Simulation summary

Q: What does PBEsol+U give for the europium carbide EuC2 (I4/mmm) (under biaxial strain of +3% in the (001) plane) (remark: doubtful: the result may owe much to the strain of another method's geometry)?
A: The mean density of states in a window of roughly ±0.2 eV centred on EF is 0.591 states/eV per atom, the ⟨vF⟩ is 1.573 10⁵ m/s, the DOS spin polarization near EF is 86.78 % and the maximum site-projected spin moment is 6.599 μB.

Q: What does DFT (LDA) give for the hafnium palladium hydride Hf2PdH2 (I4/mmm)?
A: The volume is 11.9 Å3/atom.

Task: estimate the DFT (LDA) result for intermetallic CsMg4Bi3 (P4/mmm).
Answer: volume 31.7 Å3/atom

Q: What does DFT-PBEsol give for SrIn4Bi2 (C2/m) (on the lattice of BaIn4Bi2)?
A: The lowest q = 0 optical phonon frequency ν_opt (minus sign if imaginary) is 30.21 1/cm.

Q: What does MS-B86bl give for InBiS2 (P2/c)?
A: The ΔHf is -0.32 eV atom⁻¹.

Q: What does DD-r2SCANH give for Rb2CuAgZn2Se4 (C2/m)?
A: The calculated electronic band gap is 3.34 eV.

Task: estimate the hybrid DFT (HSE06) result for the lanthanum zinc indium germanide LaZn2InGe (Imm2).
Answer: mean density of states in a window of roughly ±0.2 eV centred on EF 0.307 states/eV per atom

Q: What does DFT (r2SCAN) give for Pb5GeTe6 (C2/m) (remark: doubtful)?
A: The hole effective mass (harmonic mean over directions) is 0.115 m0.

Task: estimate the LC-ωPBE+SOC result for MgPb4S4Se (C2/m).
Answer: volume 25.1 Å3/atom

Q: What does PET-OMat-S (machine-learned potential) give for CsYS2 (P63/mmc)?
A: The orientation-averaged phonon thermal conductivity at room temperature is 3.192 W/m·K, the lattice thermal conductivity perpendicular to the c axis at room temperature is 3.693 W/m·K, the lattice thermal conductivity parallel to c (300 K) is 2.189 W/m·K and the lattice thermal conductivity (κxx + κyy + κzz)/3 at room temperature with one isotope per element is 3.198 W/m·K.

Task: estimate the HSE06+D3 result for the copper tin bromide Cu2SnBr6 (R-3) (pressure: 4 GPa).
Answer: a-axis lattice constant 6.505 Å, unit-cell edge length c 17.59 Å, crystal density 5.606 g/cm³, mean NN distance 2.388 Å, minimum distance from Sn to its nearest neighbors 2.596 Å and first-shell Sn bond distance (max.) 2.596 Å

Q: What does hybrid DFT (HSE06) give for intermetallic HfRh2Zn (Fm-3m) (lattice parameters set to HfAu2Zn values)?
A: The mean density of states in a window of roughly ±0.2 eV centred on EF is 0.204 states/eV per atom and the ⟨vF⟩ is 4.462 10⁵ m/s.

Task: estimate the r2SCAN+rVV10 result for intermetallic TaRhNiLi (I-4m2).
Answer: calculated electronic band gap 0.00 eV

Q: What does DFT-PBEsol give for AlBP2 (Pmn2_1) (+2.4% uniaxial strain parallel to [001])?
A: The strain energy is 5.618 meV atom⁻¹ and the uniaxial normal stress (compression negative) is 4.838 GPa.

Task: estimate the DFT (r2SCAN) result for the titanium vanadium molybdenum oxide TiVMo2O6 (R3) (remark: doubtful).
Answer: mean density of states in a window of roughly ±0.2 eV centred on EF 0.216 states/eV per atom, DOS spin polarization near EF -86.31 % and maximum site-projected spin moment 1.724 μB

Q: What does optB88-vdW give for intermetallic WCu2Ag (P4/mmm)?
A: The ΔHf is 0.25 eV atom⁻¹.

Q: What does WC give for the lithium thallium gallium fluoride LiTl2GaF6 (P-3m1) (remark: doubtful: it includes the strain energy of another functional's geometry)?
A: The ΔHf is -2.31 eV atom⁻¹.

Task: estimate the r2SCANh result for stannite Cu2ZnGeS4 (I-42m).
Answer: volume 18.5 Å3/atom

Q: What does hybrid DFT (HSE06) give for intermetallic Nb5Ni (P4/mmm) (remark: without LO-TO splitting)?
A: The highest optical phonon frequency at Γ is 233 1/cm.

Task: estimate the DFT (r2SCAN) result for the iron nitride FeN4 (P-1).
Answer: mean density of states in a window of roughly ±0.2 eV centred on EF 0.153 states/eV per atom and maximum site-projected spin moment 0.001 μB

Task: estimate the DFT-PBEsol result for LaRuSi3 (I4mm) (remark: without LO-TO splitting).
Answer: highest optical phonon frequency at Γ 392 1/cm

Q: What does MS-PBEl give for the lithium nitride Li3N (Pm-3m) (-1.5% uniaxial strain parallel to [001])?
A: The strain energy is 1.667 meV atom⁻¹ and the uniaxial normal stress (compression negative) is -1.656 GPa.

Q: What does DFT (r2SCAN) give for MgPbGeO4 (Pmc2_1) (remark: without LO-TO splitting)?
A: The highest optical phonon frequency at Γ is 547 1/cm.

Task: estimate the rev-vdW-DF2 result for Sr2Ru2NiIrAs4 (C222) (under biaxial strain of -3.6% in the (010) plane).
Answer: volume 19.4 Å3/atom

Q: What does DFT-PBEsol give for MgH4O2Br2 (C2/m)?
A: The calculated electronic band gap is 4.42 eV.

Q: What does hybrid DFT (HSE06) give for Sr2N2H (C2/c)?
A: The volume is 17.9 Å3/atom.

Q: What does optB88-vdW give for K2MgZnAu2Se4 (C222) (remark: doubtful: the cell and its end members may not have kept one structure)?
A: The formation energy referenced to the P2/c phases of KMgAuSe2 and KZnAuSe2 is 2.590 meV atom⁻¹.

Q: What does rVV10 give for HfMoS3Te (P3m1) (pressure: 3 GPa)?
A: The lowest q = 0 optical phonon frequency ν_opt (minus sign if imaginary) is 27.97 1/cm.

Task: estimate the DFT (r2SCAN) result for the lithium technetium fluoride LiTcF6 (Fm-3m).
Answer: volume 14.4 Å3/atom

Task: estimate the PET-MAD-S 1.6 (machine-learned potential) result for the strontium gallium aluminum sulfide SrGaAlS4 (P4/nbm).
Answer: lowest q = 0 optical phonon frequency ν_opt (minus sign if imaginary) 62.14 1/cm, orientation-averaged phonon thermal conductivity at room temperature 3.240 W/m·K, lattice thermal conductivity perpendicular to the c axis at room temperature 1.990 W/m·K, lattice thermal conductivity parallel to c (300 K) 5.740 W/m·K and lattice thermal conductivity (κxx + κyy + κzz)/3 at room temperature with one isotope per element 3.264 W/m·K

Q: What does rMS-RPBEl give for ScIr2In (P4/mmm)?
A: The volume is 16.5 Å3/atom.

Task: estimate the DFT (r2SCAN) result for LuZnPO (R-3m) (ε = -2.4% along [1-100], all other strain components zero).
Answer: lowest q = 0 optical phonon frequency ν_opt (minus sign if imaginary) 83.16 1/cm